Simulation summary

Calculations on La$_4$IrAsS$_2$ (P2/m) with r²SCAN+rVV10 yield a field gradient Vzz (Ir) of 33.1 ×10²¹ V/m², a field gradient's asymmetry (Ir) of 0.24, a quadrupole coupling size (Ir) of 653 MHz and a highest NQR line (Ir) of 330 MHz.
Calculations on the Pr(0001)/cubic GaN(111)A contact with r²SCAN+rVV10 with HSE06 band edges (remark: this method failed a lab check: a barrier's change between two metals on one substrate; 4f levels left out) yield an electron barrier of 1.25 eV and a hole barrier of 1.75 eV.
With r²SCAN+rVV10, we obtain for ZnMnTeSe (R3m) a rms displacement at 298 K (Zn, c) of 0.137 Å, a rms displacement at 298 K (Zn, perpendicular to c) of 0.128 Å, a rms displacement at 298 K (Mn, c) of 0.131 Å, a rms displacement at 298 K (Mn, perpendicular to c) of 0.129 Å, a rms displacement at 298 K (Te, c) of 0.118 Å and a rms displacement at 298 K (Te, perpendicular to c) of 0.115 Å.
With HSE06, we obtain for a vanadium substitutional on Mg in ordered Mg$_{0.5}$Cd$_{0.5}$GeAs$_2$ (I-4) a transition level above valence band (+1/0) of 0.49 eV and a transition level below conduction band (+1/0) of 0.62 eV.
With r2SCAN, we obtain for Y$_3$Mg$_3$Pt$_2$Au (P-62m) a field gradient Vzz (Pt) of 18.0 ×10²¹ V/m², a field gradient's asymmetry (Pt) of 0.00, a field gradient Vzz (Au) of 8.29 ×10²¹ V/m², a field gradient's asymmetry (Au) of 0.00, a quadrupole coupling size (Au) of 110 MHz and a highest NQR line (Au) of 54.8 MHz.
With HSE06 + SOC, we obtain for an AlAs/InAlP (50% In) heterostructure on a (001) AlP$_{0.625}$Sb$_{0.375}$ substrate an electron barrier from the first layer into the second of 0.077 eV.
Calculations on calcium hydrogen difluoride (Ca(HF$_2$)$_2$) (Fddd) (T = 300 K) with r2SCAN yield a lattice thermal conductivity within one 100 nm grain (a) of 3.5 W/(m K), a lattice thermal conductivity within one 100 nm grain (b) of 3.3 W/(m K) and a lattice thermal conductivity within one 100 nm grain (c) of 1.7 W/(m K).
Calculations on SrAl$_2$SiO$_3$N$_2$ (P2$_1$2$_1$2$_1$) with r2SCAN (remark: signs depend on the cell's orientation) yield an ions' part of the Pockels coefficient (r41) of -0.02 pm/V.
With r²SCAN with HSE06 band edges, we obtain for a Ga self-interstitial in ordered In$_{1.5}$Ga$_{0.5}$O$_3$ (R-3) (at the chemical potential limit most favorable to the defect) (remark: further charges may be stable) a formation energy with Fermi level at valence band top (charge +1) of 0.22 eV.
Calculations on ordered ZrBr$_{0.5}$Cl$_{1.5}$ (P-6m2) with r²SCAN+rVV10 shifted to the HSE06 gap yield a direct absorption at 589 nm of 19 per μm.
With r²SCAN+rVV10 with HSE06 band edges, we obtain for Nb on Te's site in Te2O3F2 (P-1) (site 2i at 0.12 0.4 0.22, in the growth that favours it most) a formation energy with Fermi level at valence band top (charge +1) of -1.19 eV and a formation energy with Fermi level at valence band top (charge -1) of 5.10 eV.
With r²SCAN+rVV10, we obtain for the Mössbauer signal from 121Sb nuclei in U$_3$TiSb$_5$ (P6$_3$/mcm) a mean isomer shift against InSb of 0.72 mm/s.